According to r2SCAN+rVV10, ordered W₀.₇₅Mo₀.₂₅Te₁.₅Se₀.₅ in P6̄m2, #187 has an atomic volume of 24.3 Å³/atom.
At the DFT-r2SCAN level, half-Heusler HfCoBi in F4̄3m, #216 shows a computed minimum vertical gap between the valence and conduction bands of 1.65 eV and a computed band gap including spin-orbit coupling of 1.11 eV.
At the r2SCAN+rVV10 level, CsMgInCl₆ in P312, #149 shows an atomic volume of 31.6 Å³/atom.
According to DFT-r2SCAN, NbRh4Ga5 in P4/mmm has a single-crystal elastic constant C11 of 307 GPa, a single-crystal elastic constant C12 of 137 GPa, a single-crystal elastic constant C13 of 154 GPa, a single-crystal elastic constant C33 of 274 GPa, a single-crystal elastic constant C44 of 92.9 GPa and a single-crystal elastic constant C66 of 67.2 GPa.
According to DFT-r2SCAN, LiY₂Os in Fm3̄m, #225 has a wavelength of the reflectance dip of 390 nm and a reflectivity at the dip of 29 %.
According to DFT-r2SCAN, Nb5Co in Cmmm has a principal EFG component Vzz at the Co site of 3.46 ×10²¹ V/m², a ηQ(Co) of 0.41, a magnitude of e²qQ/h at the Co site of 35.2 MHz and a position of the highest-frequency peak in the cobalt NQR spectrum of 7.41 MHz.
According to DFT-r2SCAN, Mg₂AgZnGa in P2₁/m, #11 has an imaginary part of the interband dielectric function at 0.5 eV of 71, an imaginary part of the interband dielectric function at 0.75 eV of 74, an imaginary part of the interband dielectric function at 1 eV of 60, an imaginary part of the interband dielectric function at 1.25 eV of 45, an imaginary part of the interband dielectric function at 1.5 eV of 38 and an imaginary part of the interband dielectric function at 2 eV of 27.
At the DFT-r2SCAN level, IrCuZn₂ in I4/mmm, #139 shows a spectral reflectance R(λ) at 450 nm of 54 %, a spectral reflectance R(λ) at 550 nm of 61 %, a spectral reflectance R(λ) at 633 nm of 65 % and a spectral reflectance R(λ) at 650 nm of 65 %.
According to DFT-r2SCAN, Ni₃Cu₄Ge₂ in P6̄2m, #189 has a principal EFG component Vzz at the Ni site of 3.28 ×10²¹ V/m², a ηQ(Ni) of 0.74, a magnitude of e²qQ/h at the Ni site of 12.8 MHz, a position of the highest-frequency peak in the nickel NQR spectrum of 6.98 MHz, a principal EFG component Vzz at the Ge site of 8.03 ×10²¹ V/m² and a ηQ(Ge) of 0.00.
According to DFT-r2SCAN, Pr₂Te₄O₁₁ in C2/c, #15 has a B/G ratio of 1.52, a P-wave velocity VP of 4.06 km s⁻¹, a transverse wave speed cT of 2.40 km s⁻¹, a mean sound velocity vm of 2.66 km s⁻¹, a Debye temp. of 316 K and a minimum lattice thermal conductivity κ_min of 0.79 W m-1 K-1.
According to DFT-r2SCAN, Ca₄MgAl₃ in Pbcm, #57 has a modulus of elasticity in shear of 26.8 GPa, a tensile modulus of 64.9 GPa, a ν of 0.21, a density ρ of 2.02 g/cm3, an inverse volume compressibility of 37.3 GPa and a universal anisotropy index A^U of 0.20.
According to DFT-r2SCAN, Ni₇ZnSb₂As₂ in I4/mmm, #139 has a DOS at the Fermi level (SOC included) of 0.61 per eV per atom.